DFT results

## Mn_Ru at the Σ7 (321)[-111] STGB in CsCl-type RuAl, solute coverage 1.0 atoms/nm²
PBEsol + Landauer transport results
remark: the same calculation in r2SCAN missed its lab check on pure metals' clean boundaries; what a magnetic solute adds depends strongly on the functional; may not be converged
spin-resolved specific resistance (spin up): 2.01 fΩ m²
RA of the spin-down channel alone: 2.23 fΩ m²

## nickel at a Σ5 (001) twist grain boundary in face-centered cubic rhodium, taking the place of rhodium atoms, 2.77 solute atoms per square nanometre
PBEsol + Landauer transport results
remark: the same calculation in r2SCAN missed its lab check on pure metals' clean boundaries; what a magnetic solute adds depends strongly on the functional; the functionals differ on the solute's moment; may not be converged; its magnetic state is unsure
spin-resolved specific resistance (spin up): 0.924 fΩ m²
RA of the spin-down channel alone: 0.924 fΩ m²